Computed values

At the transition-state theory on rev-vdW-DF2//r2SCAN+rVV10 level, dichlorobis(cyclopentadienyl)hafnium adsorbed on a full inhibitor layer of butanethiol (bound by BuSH → C4H9S* + ½ H2; 6.1 per nm²), less one molecule per cell, on clean Cu(111) (surface cell area 1.48 nm²) (remark: not checked against measurements; with estimated vibrations) shows a decadic logarithm of the molecular desorption rate constant in s⁻¹ at 150 °C of 12.6.

According to transition-state theory on rev-vdW-DF2//r2SCAN+rVV10, H2 adsorbed on amorphous Si3N4 with 4.3 NH2 and 4.3 NH per nm², carrying the product of Ru(dmbd)(CO)3 → Ru(dmbd)(CO)2* + CO (surface cell area 1.16 nm²) (remark: not checked against measurements; one patch of a glass that a learned potential made; the slab has a lower form) has a decadic logarithm of the molecular desorption rate constant in s⁻¹ at 450 °C of 13.2.

At the transition-state theory on rev-vdW-DF2//r2SCAN+rVV10 level, a full inhibitor layer of pyridine (bound by pyridine → pyridine*) on amorphous Al2O3 film surface with an areal OH density of 7.2/nm² (1.11 nm² surface unit cell, packing density 0.9 molecules/nm²) (remark: r2SCAN+rVV10 missed its lab check on layers' densities and losses; one more molecule would fit; one patch of a glass that a learned potential made; the slab has a lower form) shows a decadic logarithm of the molecular desorption rate constant in s⁻¹ at 150 °C of 2.7, a decadic logarithm of the molecular desorption rate constant in s⁻¹ at 250 °C of 5.4, a decadic logarithm of the molecular desorption rate constant in s⁻¹ at 350 °C of 7.3 and a decadic logarithm of the molecular desorption rate constant in s⁻¹ at 450 °C of 8.6.

At the transition-state theory on r2SCAN+rVV10 level, tricarbonyl(1,3-cyclohexadiene)ruthenium adsorbed on a full inhibitor layer of butylphosphonic acid (bound by BuPO3H2 → PC4H10O3* + ½ H2; 5.7 per nm²), less one molecule per cell, on clean Ru(0001) (surface cell area 1.57 nm²) (remark: not checked against measurements; the reference layer relaxed to a lower form; with estimated vibrations) shows a decadic logarithm of the molecular desorption rate constant in s⁻¹ at 150 °C of 12.6.

According to transition-state theory on r2SCAN+rVV10, methoxo(methyl)bis(methylcyclopentadienyl)hafnium adsorbed on a full inhibitor layer of trimethoxy(propyl)silane (bound by Si(nPr)(OMe)3 + H* → SiC5H13O2* + CH4O; 2.8 per nm²) on amorphous SiO2 film surface with an areal OH density of 4.1/nm² (surface cell area 1.45 nm²) (remark: not checked against measurements; one patch of a glass that a learned potential made; the slab has a lower form; with estimated vibrations) has a decadic logarithm of the molecular desorption rate constant in s⁻¹ at 150 °C of 11.8.

According to transition-state theory on r2SCAN+rVV10, bis(tert-butylimido)bis(dimethylamido)molybdenum adsorbed on a full inhibitor layer of pyridine (bound by pyridine → C5H4N* + ½ H2; 4.7 per nm²) on clean W(110) (surface cell area 1.48 nm²) (remark: not checked against measurements; with estimated vibrations) has a decadic logarithm of the molecular desorption rate constant in s⁻¹ at 150 °C of 12.2.

At the transition-state theory on r2SCAN+rVV10 level, Mo(CO)6 adsorbed on a full inhibitor layer of isopropanol (bound by iPrOH → C3H7O* + ½ H2; 3.9 per nm²), less one molecule per cell, on clean Mo(110) (surface cell area 1.54 nm²) (remark: not checked against measurements; with estimated vibrations) shows a decadic logarithm of the molecular desorption rate constant in s⁻¹ at 150 °C of 12.9.

According to transition-state theory on optB88-vdW//r2SCAN+rVV10, (1-ethyl-1,4-cyclohexadiene)(ethylbenzene)ruthenium adsorbed on a full inhibitor layer of butanethiol (bound by BuSH → C4H9S* + ½ H2; 5.6 per nm²) on bare TiN(100) surface (surface cell area 1.78 nm²) (remark: not checked against measurements; the reference layer relaxed to a lower form; with estimated vibrations) has a decadic logarithm of the molecular desorption rate constant in s⁻¹ at 150 °C of 11.8.

At the transition-state theory on rev-vdW-DF2//r2SCAN+rVV10 level, MoOF4 adsorbed on Si(100)-(2×1), with one H on each dimer atom (1.18 nm² cell) (remark: not checked against measurements; an electron probably moves on adsorption) shows a decadic logarithm of the molecular desorption rate constant in s⁻¹ at 150 °C of 12.7.

At the transition-state theory on r2SCAN+rVV10 level, tetrakis(dimethylamido)hafnium adsorbed on a full inhibitor layer of pivalic acid (bound by tBuCOOH + OH* → C5H9O2* + H2O; 3.3 per nm²) on amorphous HfO2 film surface with an areal OH density of 6.7/nm² (surface cell area 1.19 nm²) (remark: not checked against measurements; one patch of a glass that a learned potential made; with estimated vibrations) shows a decadic logarithm of the molecular desorption rate constant in s⁻¹ at 150 °C of 12.8.

At the transition-state theory on r2SCAN+rVV10 level, (dimethylamino)trimethylsilane adsorbed on H-covered Si0.5Ge0.5(100)-(2×1) in which both atoms of every dimer carry one H each (surface cell area 1.22 nm²) (remark: not checked against measurements; one random arrangement of the alloy) shows a decadic logarithm of the molecular desorption rate constant in s⁻¹ at 150 °C of 12.6.